formula & space group & functional & result \\
\hline
ScPd3Ga2 & P-3m1 & r²SCAN & λ_dip (reflectance) 460 nm; minimum reflectance of the dip 38 % \\
ScMgPtIn & F-43m & r²SCAN & distance between the nearest magnesium and platinum atoms 2.90 Å; distance between the nearest scandium and indium atoms 2.90 Å; distance between the nearest scandium and platinum atoms 2.90 Å \\
CaLaCr2O6 & Pmn2_1 & r²SCAN+U & 2p-projected electron count per O site in the occupied bands 5.0; O 2p-band center vs. VBM (occupied states) -3.11 eV \\
HfOS & P4/nmm & HSE06 & calculated E_g 2.0 eV \\
K4Pu3SbS8 & R-3m & r²SCAN+rVV10 & cell volume per atom 27 A^3/atom \\
Y2BiF11 & Ibam & r²SCAN + SOC & spin splitting of the valence band 0.00 meV; α (VB spin splitting) 0.00 eV Å; spin splitting of the conduction band 0.00 meV; SOC-induced spin-splitting parameter α (conduction band) 0.00 eV Å \\
Sc2Mn2Ga2C & C2/m & r²SCAN & net magnetization 0.0 μB/atom \\
Hf2ZrAg & P4/mmm & r²SCAN & electric field gradient V_zz at Hf 6.28 ×10²¹ V/m²; electric field gradient asymmetry η at the hafnium nucleus 0.00; magnitude of the Hf quadrupole coupling constant 511 MHz; highest Hf NQR frequency 110 MHz; electric field gradient V_zz at Zr -1.75 ×10²¹ V/m²; electric field gradient asymmetry η at the zirconium nucleus 0.00 \\
WMo3Se2S6 & P-6m2 & r²SCAN + SOC & spin splitting of the valence band 0.00 meV; spin splitting of the conduction band 3 meV \\
HgTaI6 & C2/m & r²SCAN+rVV10 & net magnetization 0.0 μB/atom \\
CsRbPaO4 & I4mm & r²SCAN & N_6d(E_F) of Pa in states/(eV·Pa atom) 0.009; N_5f(E_F) of Pa in states/(eV·Pa atom) 0.21; N_2p(E_F) of O in states/(eV·O atom) 0.31 \\
Ca12MgCu6 & Im-3 & r²SCAN & ε_2 at 3 eV excluding the intraband (Drude) term 3.8; ε_2 at 5 eV excluding the intraband (Drude) term 2.7 \\